Computed values

tetragonal Zr2Co2In [#127], Na replacing Zr, with 25% sodium | DFT-PBE | lattice constant a 7.127 Å | lattice constant c 3.445 Å | mean distance from the doped site to its 6 nearest neighbours 2.856 Å | change in volume per atom 2.173 %
rhombohedral ordered In0.5Al0.5As [#160], Cd replacing In (site 2 of 2), with 25% cadmium | DFT-PBEsol | lattice constant a 4.126 Å | lattice constant c 41.24 Å | mean distance from the doped site to its 4 nearest neighbours 2.627 Å | change in volume per atom -0.622 %
2H-GaS | r2SCAN+D3(BJ) | lattice constant a 3.575 Å | lattice constant c 15.53 Å [experiment: a = 3.586 Å (GaS type)]
cubic SrTiO3 [#221] | DFT-PBE | lattice constant a 3.941 Å | density 4.977 g/cm³ | mean distance to the nearest neighbour 2.134 Å | mean distance from Ti to its 6 nearest neighbours 1.971 Å [experiment: a = 3.905 Å (perovskite, 298 K), density = 5.13 g/cm³ (specific gravity)]
tetragonal NbVO4 [#109] | DFT-PBEsol | lattice constant a 6.625 Å | lattice constant c 5.887 Å | density 5.343 g/cm³ | mean distance to the nearest neighbour 1.948 Å | shortest distance between two atoms 1.941 Å
rhombohedral HfZr4CN4 [#160], P replacing N (site 4 of 4), with 25% phosphorus | DFT-PBEsol | lattice constant a 3.300 Å | lattice constant c 41.45 Å | mean distance from the doped site to its 6 nearest neighbours 2.616 Å | change in volume per atom 9.464 %
Sc2Ge2S5, As replacing S (next to 6 Ge) in a sheet, with 20% arsenic | DFT-PBEsol | lattice constant a 3.697 Å | height between the outermost atoms 12.25 Å | mean distance from the doped site to its 6 nearest neighbours 2.639 Å | change in area per atom -1.529 %
delta′-Ti2N [I41/amd], C substituting for N, 25% C | DFT-PBEsol | lattice constant a 4.131 Å | lattice constant c 8.793 Å | mean distance from the doped site to its 6 nearest neighbours 2.072 Å | change in volume per atom 1.425 %
tetragonal HfC [#139], at a (001) biaxial strain of +1% | DFT-PBEsol | lattice constant a 3.289 Å | lattice constant c 4.592 Å
Si3CO8 [C2] | DFT-PBEsol | lattice constant a 6.568 Å | lattice constant b 6.560 Å | lattice constant c 6.519 Å
alpha-LiBO2, N replacing O (4-fold site), substituted fraction x = 1/16 | DFT-r2SCAN | lattice constant a 5.839 Å | lattice constant b 4.358 Å | lattice constant c 6.449 Å | mean distance from the doped site to its nearest neighbour 1.387 Å | change in volume per atom 1.787 %
anatase TiO2 [#141], N replacing O, doped with 25% nitrogen and biaxially strained by +2.4% in the (001) plane | DFT-PBE | lattice constant a 3.894 Å | lattice constant c 9.498 Å | mean distance from the doped site to its 3 nearest neighbours 1.992 Å | change in volume per atom 1.151 %
TaSiC2 [P3m1], P substituting for C (site 3 of 6), 1 in 18 | DFT-PBEsol | lattice constant a 3.197 Å | lattice constant c 16.78 Å | mean distance from the doped site to its 4 nearest neighbours 2.362 Å | change in volume per atom 1.893 %
hexagonal VN [#194] | DFT-r2SCAN | lattice constant a 2.758 Å | lattice constant c 5.157 Å
monoclinic InAl2N3 [#8] | DFT-r2SCAN | lattice constant a 12.00 Å | lattice constant b 9.698 Å | lattice constant c 7.715 Å
monoclinic ordered Sc0.6In0.4N [#12] | DFT-PBEsol | lattice constant a 5.601 Å | lattice constant b 3.234 Å | lattice constant c 13.10 Å | density 6.144 g/cm³ | mean distance to the nearest neighbour 2.255 Å | mean distance from In to its 6 nearest neighbours 2.314 Å
tetragonal ordered Hf0.5Zr0.5O2 [#115], Ti replacing Zr, substituted fraction x = 1/4 | DFT-PBE (remark: doubtful) | lattice constant a 3.621 Å | lattice constant c 5.095 Å | change in volume per atom -2.179 %
tetragonal ordered Zr0.75Ti0.25N [#123], at a (001) biaxial strain of +0.75% | DFT-PBE | lattice constant a 3.228 Å | lattice constant c 9.014 Å
alpha-Zr [#194] | DFT-PBE | lattice constant a 3.230 Å | lattice constant c 5.178 Å | density 6.475 g/cm³ | mean distance to the nearest neighbour 3.191 Å | shortest distance between two atoms 3.191 Å [experiment: a = 3.23, c = 5.14 Å (α), density = 6490 kg/m³ (343 K)]
hexagonal InTe [#187] | r2SCAN+D3(BJ) | lattice constant a 4.318 Å | lattice constant c 17.83 Å | density 5.594 g/cm³ | mean distance to the nearest neighbour 2.814 Å | mean spacing of the layers 8.914 Å [experiment: InTe (tetragonal, I4/mcm): density = 6.29 g/cm³]
trigonal Si3CGe2 [#156], Bi replacing Ge (site 1 of 2), substituted fraction x = 1/8 | DFT-PBEsol | lattice constant a 3.680 Å | lattice constant c 9.149 Å | mean distance from the doped site to its 4 nearest neighbours 2.576 Å | change in volume per atom 3.426 %
tetragonal ordered SrHf0.5Ti0.5O3 [#87] | DFT-PBEsol | lattice constant a 5.600 Å | lattice constant c 8.042 Å
TiN [P-6m2] | DFT-PBEsol | lattice constant a 2.871 Å | lattice constant c 2.675 Å | density 5.382 g/cm³ | mean distance to the nearest neighbour 2.130 Å | mean distance from Ti to its 6 nearest neighbours 2.130 Å [experiment: TiN (cubic (fcc), Fm-3m): density = 5.4 g/cm³]
monoclinic BiSb3S2Te4 [#8], Se replacing S (next to 3 Bi), substituted fraction x = 1/6 | PBE+D3(BJ) | lattice constant a 7.245 Å | lattice constant b 4.187 Å | lattice constant c 19.45 Å | mean distance from the doped site to its 3 nearest neighbours 2.902 Å | change in volume per atom 0.677 %
monoclinic ordered Ge0.7Si0.3 [#8], B replacing Si (site 3 of 3), substituted fraction x = 1/9 | DFT-PBEsol | lattice constant a 6.808 Å | lattice constant b 3.935 Å | lattice constant c 16.13 Å | mean distance from the doped site to its 4 nearest neighbours 2.135 Å | change in volume per atom -2.876 %
tetragonal La2AuAgSb4 [#115], Cu replacing Ag, substituted fraction x = 1/4 | DFT-PBEsol | lattice constant a 4.389 Å | lattice constant c 10.48 Å | mean distance from the doped site to its 12 nearest neighbours 3.104 Å | change in volume per atom -0.637 %
SnSi5C6 [P3m1], P substituting for C (site 1 of 6), 1 in 18 | DFT-PBE | lattice constant a 3.217 Å | lattice constant c 15.81 Å | mean distance from the doped site to its 4 nearest neighbours 2.207 Å | change in volume per atom 3.039 %
C15 TaV2 [Fd-3m], Hf substituting for Ta, 1 in 8 | DFT-r2SCAN | lattice constant a 7.130 Å | mean distance from the doped site to its 16 nearest neighbours 3.013 Å | change in volume per atom 0.880 %
YInAl4N6 [Cm] | DFT-PBE | lattice constant a 5.735 Å | lattice constant b 10.01 Å | lattice constant c 5.186 Å | density 4.416 g/cm³ | mean distance to the nearest neighbour 1.954 Å | mean distance from Y to its 4 nearest neighbours 2.298 Å
NbWS2Se2 [P3m1], Sb substituting for Nb, 1 in 4 | PBE+D3(BJ) | lattice constant a 3.322 Å | lattice constant c 12.42 Å | mean distance from the doped site to its 6 nearest neighbours 2.677 Å | change in volume per atom 2.797 %
InGaN2 [P3m1], O substituting for N (site 2 of 6), 1 in 18 | DFT-PBE | lattice constant a 3.396 Å | lattice constant c 16.78 Å | mean distance from the doped site to its 4 nearest neighbours 2.156 Å | change in volume per atom 0.463 %
In3GaSe3S [P3m1] | PBE+D3(BJ) | lattice constant a 3.922 Å | lattice constant c 16.54 Å